Simulation summary

Q: What does r2SCAN+rVV10 give for ScZr$_{2}$Bi (I$\bar{4}$, No. 82)?
A: The density is 7.53 g/cm³, the energy above competing phases is 66 meV/atom, the cohesive energy is 5.08 eV/atom and the states at Fermi level is 0.83 per eV per atom.

Task: estimate the DFT (r2SCAN) result for V$_{6}$Fe$_{7}$ (R$\bar{3}$m, No. 166).
Answer: density 7.22 g/cm³, energy above competing phases 126 meV/atom, cohesive energy 4.66 eV/atom and states at Fermi level 0.86 per eV per atom

As measured, BaZrO3 (Pm-3m) has a density of 6.26 g/cm³ (cubic, theoretical (X-ray) density).
Q: What does DFT (r2SCAN) give for cubic BaZrO$_{3}$ (Pm$\bar{3}$m, No. 221)?
A: The density is 6.18 g/cm³ and the cohesive energy is 6.85 eV/atom.

Task: estimate the DFT (r2SCAN) result for VBe$_{8}$Si$_{7}$As$_{12}$P$_{4}$ (P1, No. 1).
Answer: density 3.77 g/cm³, energy above competing phases 60 meV/atom and cohesive energy 3.91 eV/atom

Measurements on Hf2Al3 (Fdd2) find a density of 8.036 g/cm³ (X-ray).
Q: What does r2SCAN+rVV10 give for Hf$_{2}$Al$_{3}$ (Fdd2, No. 43)?
A: The density is 8.15 g/cm³, the energy above competing phases is 22 meV/atom, the cohesive energy is 5.40 eV/atom and the states at Fermi level is 0.44 per eV per atom.

Task: estimate the DFT (r2SCAN) result for Ruddlesden-Popper Sr$_{2}$HfO$_{4}$.
Answer: density 6.51 g/cm³, energy above competing phases 25 meV/atom and cohesive energy 6.48 eV/atom

Task: estimate the DFT (r2SCAN) result for RbCuO (I4/mmm, No. 139).
Answer: density 4.19 g/cm³, energy above competing phases -56 meV/atom and cohesive energy 3.55 eV/atom

When Zr5Si3 (P63/mcm) is measured, the density is 5.99 g/cm³.
Task: estimate the r2SCAN+rVV10 result for Mn5Si3-type Zr$_{5}$Si$_{3}$ (P6$_{3}$/mcm, No. 193).
Answer: density 5.85 g/cm³, energy above competing phases 24 meV/atom, cohesive energy 6.41 eV/atom and states at Fermi level 0.36 per eV per atom